According to DFT-PBEsol, BaZrP2O8 [P-3m1, #164] has a volume of 14.9 A^3/atom. According to DFT-PBEsol, Ni3In2Ge [P6/mmm, #191] has a volume of 15.8 A^3/atom.